## the reaction BH* → B* + H* on Mo(110) precovered with 8.9 Cl per nm², 1.12 nm² cell
harmonic transition-state theory on optB88-vdW//rev-vdW-DF2 results
remark: the same calculation in rev-vdW-DF2 missed its lab check on clean surfaces' barriers; the surface itself rearranges; the layer rearranges into a higher form than its reference, and a lower one may exist; an adsorbed atom has sunk below the surface; the barrier may be too high, as the path starts above the reactants' lowest state
log10 of the backward rate constant in s⁻¹ (300 °C, per site at unit coverages): 5.9